| Crystal | System | Functional | Remark | Result |
|---|---|---|---|---|
| OH-terminated amorphous HfO₂ (6.7 OH nm⁻²) | HfCl4 adsorbed on a full inhibitor layer of benzoic acid (bound by PhCOOH + OH* → C7H5O2* + H2O; 5.0 per nm²), less one molecule per cell,, 1.19 nm² supercell | transition-state theory on HSE06-D3(BJ)//r2SCAN+rVV10 | not checked against measurements; one patch of a glass that a learned potential made; with estimated vibrations | molecular desorption activation energy from the local Arrhenius slope at 250 °C 0.55 eV; log10 of the molecular desorption rate constant in s⁻¹ at 150 °C 9.9; log10 of the molecular desorption rate constant in s⁻¹ at 250 °C 11.2; log10 of the molecular desorption rate constant in s⁻¹ at 350 °C 12.0 |
| bare TiN(100) | RuO4 adsorbed on a full inhibitor layer of octylphosphonic acid (bound by OctPO3H2 → PC8H18O3* + ½ H2; 5.0 per nm²), 1.78 nm² cell | transition-state theory on r2SCAN+rVV10 | not checked against measurements; its electronic state is in doubt; with estimated vibrations | molecular desorption activation energy from the local Arrhenius slope at 250 °C 5.16 eV; log₁₀ of the Arrhenius prefactor for desorption of the intact molecule, in s⁻¹, at 250 °C 17.8; log10 of the molecular desorption rate constant in s⁻¹ at 150 °C -43.7; log10 of the molecular desorption rate constant in s⁻¹ at 250 °C -32.0; log10 of the molecular desorption rate constant in s⁻¹ at 350 °C -24.0 |
| bare W(110) surface | MoCl5 adsorbed on a full inhibitor layer of 1-octanethiol (bound by OctSH → C8H17S* + ½ H2; 6.1 per nm²), 1.48 nm² supercell | transition-state theory on r2SCAN+rVV10 | not checked against measurements; the adsorbed precursor is ionized, so this holds only at about one per cell; with estimated vibrations | molecular desorption activation energy from the local Arrhenius slope at 400 °C 0.78 eV; log₁₀ of the Arrhenius prefactor for desorption of the intact molecule, in s⁻¹, at 400 °C 16.8; log10 of the molecular desorption rate constant in s⁻¹ at 250 °C 9.3; log10 of the molecular desorption rate constant in s⁻¹ at 400 °C 11.0; log10 of the molecular desorption rate constant in s⁻¹ at 550 °C 12.1 |
| dried non-crystalline SiO₂ featuring exposed, strained Si sites and free OH groups at an areal density of 1.4 nm⁻² | HfCl4 adsorbed, 1.45 nm² supercell | transition-state theory on r2SCAN+rVV10 | not checked against measurements; one patch of a glass that a learned potential made; the slab has a lower form | molecular desorption activation energy from the local Arrhenius slope at 250 °C 1.11 eV; log₁₀ of the Arrhenius prefactor for desorption of the intact molecule, in s⁻¹, at 250 °C 17.1; log10 of the molecular desorption rate constant in s⁻¹ at 150 °C 3.9; log10 of the molecular desorption rate constant in s⁻¹ at 250 °C 6.4; log10 of the molecular desorption rate constant in s⁻¹ at 350 °C 8.1; log10 of the molecular desorption rate constant in s⁻¹ at 450 °C 9.3 |